First-principles data

perovskite SrTiO3 with 1 Zr for Ti in 4 formula units ((110) film at -2% biaxial strain, space group P1, pseudocubic axes a ≤ b) was studied in r²SCAN+rVV10 (remark: not checked against measurements; for one orientation of the dopants), where its lattice constant a equals 3.939 Å, its lattice constant b equals 3.950 Å, its lattice constant c equals 3.874 Å, its volume per formula unit equals 60.23 Å³, its mean bond angle at the anions that join octahedra equals 165.0 degrees and its largest deviation of a cell angle from 90° equals 2.0 degrees.
wurtzite GaN co-doped with Zn (8.33% of cation sites) and Zr (8.33% of cation sites) (stress-free, one quasi-random Ga40Zn4Zr4N48 cell) was studied in r²SCAN+rVV10 (remark: not checked against measurements), where its lattice constant a equals 3.224 Å and its lattice constant c equals 5.194 Å.
Within r²SCAN+rVV10, GaN (wurtzite), O content 6.25% of anion sites, compensating cation vacancies 2.08% of cation sites (stress-free, Ga47N45O3 cell) (remark: not checked against measurements) is found to have a lattice constant a of 3.178 Å and a lattice constant c of 5.166 Å.
Within LDA, a coherent rutile TiO2/SnO2 multilayer with periodic (110) stacking (1 and 3 cation planes in turn, stress-free, space group Pm, the ideal rutile cell's axes a ≤ b) (remark: not checked against measurements) is found to have a lattice constant a of 4.697 Å, a lattice constant b of 4.697 Å, a lattice constant c of 3.130 Å, a volume per formula unit of 34.53 Å³ and a largest deviation of a cell angle from 90° of 0.6 degrees.